Computed values

r²SCAN+rVV10 gives the reaction CH3* + H* → CH4(g) (recombinative desorption) at an adatom and the nearest rest atom (N-CH3 and In-H) on otherwise H-terminated InN(0001)-(2×2) with N adatoms (1.30 nm² cell) a Bader charge of reacting In (TS) of 1.43 e, a Bader charge of reacting N (TS) of -1.23 e, a Bader charge of reacting H (TS) of -0.30 e and a Bader charge of reacting C (TS) of 0.03 e.